[RPBE//rev-vdW-DF2] BH₃ on acac-precovered Mo(321) (1.8 acac/nm²), 1.67 nm² cell, acac: acetylacetonate (remark: the same calculation in rev-vdW-DF2 missed its lab check on clean surfaces; the layer has a lower arrangement that the search missed; the clean surface's cell may differ in width): change in adsorption energy from the clean surface (positive if weaker) = -0.12 eV
[optB88-vdW//rev-vdW-DF2] RhCl(PF3)2 adsorbed on Rh(211) precovered with 7.9 CH3 per nm², 1.78 nm² cell (remark: the same calculation in rev-vdW-DF2 missed its lab check on clean surfaces; the layer rearranges into a higher form than its reference, and a lower one may exist; a pose with a barely broken bond is lower; an adsorbed state may be short-lived; a bond is so stretched that an adsorbate may be little more than its pieces; it may split as it lands; the search may have missed a lower arrangement of the layer): change in adsorption energy from the clean surface (positive if weaker) = 3.47 eV
[rev-vdW-DF2] CH3 adsorbed on Al-terminated RuAl(100) precovered with 2.5 Me-amd per nm², 1.61 nm² cell, Me-amd: N,N'-dimethylacetamidinate (remark: this method missed its lab check on clean surfaces; the clean surface's cell may differ in width): change in adsorption energy from the clean surface (positive if weaker) = -0.04 eV
[RPBE//rev-vdW-DF2] adsorbed Ti(CH₃)Cl₃ on the silicon-terminated (111) surface of C54-phase TiSi₂ already bearing 17.6 hydrogen adatoms per square nanometer, cell cross-section 1.36 nm^2 (remark: the same calculation in rev-vdW-DF2 missed its lab check on clean surfaces; the surface itself rearranges; the layer rearranges into a higher form than its reference, and a lower one may exist; it may split as it lands; an adsorbed state may be short-lived; the layer has a lower arrangement that the search missed; the search may have missed a lower arrangement of the layer; may include a further rebuilding of the surface): change in adsorption energy from the clean surface (positive if weaker) = 1.20 eV